Simulation summary

DFT-LDA predicts that a V$_\text{Al}^{0}$ center (site 1 of 4) in Ga$_{3}$Al$_{4}$P$_{6}$As (Cm) (28-atom supercell) (remark: doubtful: the moment doesn't fit the electron count, so bands are partly filled on this k-mesh) has a total magnetization of the cell of 0.590 Bohr magnetons and a largest local spin magnetic moment μ$_{spin}$ of 0.087 Bohr magnetons.

SevenNet-0 (machine-learned potential) predicts that Hf$_{6}$CN (P$\bar{3}$1c) has a B$_{0}$ of 150 GPa.

HSE06 hybrid DFT predicts that a Sn$_\text{As}$ center in ZrNi$_{5}$As (P4/mmm) (1 of 4 replaced) has a D(E) averaged from about 0.4 eV below to about 0.4 eV above E$_{F}$ of 0.273 states/eV per atom.

SevenNet-0 (machine-learned potential) gives a V$_\text{Co}^{0}$ center (site 1 of 2) in FeCoNiB$_{3}$ (Pm) (48-atom host supercell, chemical potentials taken from the elemental phases) a ΔE$_{f}$ of 1.14 eV.

SCAN predicts that ZrNbFe$_{2}$AsP (Pmn2$_{1}$) (remark: doubtful: it includes the strain energy of another functional's geometry) has an excess enthalpy over a mechanical mixture of Pmn21 ZrNbFe$_{2}$P$_{2}$ and Pmn21 ZrNbFe$_{2}$As$_{2}$ of 6.796 meV/atom.

DFT-LDA gives MgAgPdZn (Pmmm) a volume per atom of 14.8 Å³/atom.

HSE06 hybrid DFT predicts that Mg substituting for In (site 1 of 6) in In6N3PAs2 (P3m1) (1 in 18) has an energy of substitution of -0.45 eV.

r2SCAN+SOC predicts that a S$_\text{Se}^{0}$ center (next to 3 Pb and 3 Sn) in Pb$_{3}$Sn$_{2}$S$_{3}$Se$_{2}$ (Cm) (30-atom host supercell, chemical potentials taken from the elemental phases) (remark: doubtful: it includes the strain energy of another functional's geometry) has a ΔE$_{f}$ of 0.04 eV.

rev-vdW-DF2 predicts that V$_{2}$MoSe$_{6}$ (P$\bar{1}$) has a D(E) averaged from about 0.4 eV below to about 0.4 eV above E$_{F}$ of 0.462 states/eV per atom.

HSE06 hybrid DFT predicts that the (1 0 0) face of KHBr$_{2}$ (I4/mcm) (10.9 Å thick) has an E$_{vac}$ − E$_{CBM}$ of 1.80 eV.

r2SCAN meta-GGA predicts that In2Al2GaP4As (Imm2) has a crystal density of 4.017 g/cm^3, an average nearest-neighbour interatomic distance of 2.411 angstrom, an a-axis lattice constant of 4.009 angstrom, a b lattice parameter of 20.01 angstrom, a length of lattice vector c of 5.690 angstrom and an average distance between Al and its 4 nearest neighbours of 2.388 angstrom.

DFT (PBEsol) predicts that the (11$\bar{2}$0) face of Co$_{2}$Ag$_{2}$Cu (R3m) (8.0 Å thick) has a D(E) averaged from about 0.2 eV below to about 0.2 eV above E$_{F}$ of 0.977 states/eV per atom and a largest local spin magnetic moment μ$_{spin}$ of 1.837 Bohr magnetons.

revTPSS predicts that Sc$_{4}$MoAl$_{3}$ (I4/mmm) (remark: doubtful: the average over energy may be far from the value at the Fermi level itself, and can even change the other way) has a D(E) averaged from about 0.4 eV below to about 0.4 eV above E$_{F}$ of 0.673 states/eV per atom.

optB88-vdW predicts that a La$_\text{Zr}$ center in scheelite-type zirconium germanate (1 of 4 replaced) has a total magnetization of the cell of 0.994 Bohr magnetons and a largest local spin magnetic moment μ$_{spin}$ of 0.183 Bohr magnetons.

AM05 predicts that CuGeAsS (R3m) has a D(E) averaged from about 0.4 eV below to about 0.4 eV above E$_{F}$ of 0.117 states/eV per atom.

r2SCAN+rVV10 predicts that Nb substituting for Rh in WRh3 (P63/mmc) (1 in 18) has a D(E) averaged from about 0.4 eV below to about 0.4 eV above E$_{F}$ of 0.713 states/eV per atom.

r2SCAN+D4 predicts that rhombohedral bismuth (remark: doubtful) has a D(E) averaged from about 0.4 eV below to about 0.4 eV above E$_{F}$ of 0.151 states/eV per atom.

r2SCAN+SOC predicts that Zr$_{2}$TaC$_{2}$N (P3m1) has a volume per atom of 12.1 Å³/atom.

HSE06 hybrid DFT predicts that SrPb4Se2S3 (Immm) has a crystal density of 6.954 g/cm^3, an average nearest-neighbour interatomic distance of 3.008 angstrom, an a-axis lattice constant of 4.294 angstrom, a b lattice parameter of 6.060 angstrom, a length of lattice vector c of 21.48 angstrom and an average distance between Se and its 6 nearest neighbours of 3.063 angstrom.

DFT-LDA predicts that CaIrSn (P4/nmm) (remark: doubtful: it includes the strain energy of another functional's geometry) has a heat of formation of -0.57 eV/atom.

r2SCAN meta-GGA gives a W$_\text{Hf}$ center in Hf$_{2}$AlGe$_{4}$ (P$\bar{4}$m2) (1 of 8 replaced) an energy of substitution of 2.25 eV.

DFT (PBEsol) predicts that the (0 1 0) face of AlCu (P2$_{1}$/m) (6.0 Å thick) has a surface energy σ of 1.55 J m-2.

r2SCAN meta-GGA predicts that CaMg4Pd2 (P42/mnm) has an a-axis lattice constant of 8.133 angstrom, a length of lattice vector c of 4.448 angstrom, a crystal density of 3.952 g/cm^3, an average nearest-neighbour interatomic distance of 2.772 angstrom and a shortest interatomic contact of 2.722 angstrom.

OFR2 gives Ti2AlN (P63/mmc) a D(E) averaged from about 0.4 eV below to about 0.4 eV above E$_{F}$ of 0.442 states/eV per atom.